r2SCAN+rVV10 predicts that a surface O atom (bonded to H and Si; 3.3 Å below the surface's top heavy atom; one of 4 alike) of silylated SiO2 (α-cristobalite, (101) face) with 2.4 –OSi(CH₃)₃ and 2.4 residual OH per nm² (remark: one of several forms of this termination) has a d(O–H) of 0.96 Å and a d(O–Si) of 1.62 Å.
r2SCAN+rVV10 gives an O atom (in F4HMoO; bonded to H and Mo, and to Hf of the surface) of the adsorbed product of the step O-MoF5* + H2O → O-MoF4(OH)* + HF (earlier: MoF6 binds at O-H and loses F as HF) on hydroxylated (-111) surface of monoclinic HfO2 with 2.3 terminal and 2.3 bridging OH groups per nm² (surface concentration Γ = 0.76 nm⁻²) (remark: the product may have lower forms) a d(O–H) of 0.96 Å, a d(O–Mo) of 2.01 Å, an adsorbate–surface O–Hf bond length of 2.26 Å and a height along the surface normal, measured from the adsorbate-free slab's topmost heavy atom of 0.4 Å.